DFT results

We ran HSE06 on Cd3 S3 Se2 Te1 Zn3 (Cm) and found that its mixing energy relative to Cd3Zn3S4Se2 and Cd3Zn3Te4Se2 in the Cm structure is 9.816 meV atom⁻¹.